rev-vdW-DF2 with spin-orbit coupling predicts that a 3-layer stack of GaS in AbbA BccB AbbA stacking (stacking listed bottom to top, anions in uppercase) (remark: not checked against measurements) has a share of the conduction band minimum on layer 2 from the bottom of 40 % and a share of the conduction band minimum on layer 3 from the bottom of 30 %. HSE06 on r2SCAN+rVV10 geometries gives the MoSe2/MoSe2/WSe2 trilayer (bottom to top) with AbA BaB AbA stacking (stacking listed bottom to top, anions in uppercase, layers strained to a common in-plane lattice constant) (remark: not checked against measurements) a share of the conduction band minimum on layer 2 from the bottom of 54 % and a share of the conduction band minimum on layer 3 from the bottom of 8 %. rev-vdW-DF2 with spin-orbit coupling predicts that monolayer MoS2 sandwiched between two WS2 monolayers with the bottom-to-top stacking sequence AbA CaC AcA (stacking listed bottom to top, anions in uppercase, layers strained to a common in-plane lattice constant) (remark: not checked against measurements) has a share of the conduction band minimum on layer 2 from the bottom of 72 % and a share of the conduction band minimum on layer 3 from the bottom of 12 %. HSE06 on r2SCAN+rVV10 geometries predicts that a 3-layer stack of BN in Ab Ca Ac stacking (stacking listed bottom to top, anions in uppercase) (remark: not checked against measurements) has a share of the conduction band minimum on layer 2 from the bottom of 48 % and a share of the conduction band minimum on layer 3 from the bottom of 23 %. r2SCAN+rVV10 gives a 3-layer stack of InSe in AbbA BccB CbbC stacking (stacking listed bottom to top, anions in uppercase) (remark: not checked against measurements) a share of the conduction band minimum on layer 2 from the bottom of 41 % and a share of the conduction band minimum on layer 3 from the bottom of 30 %.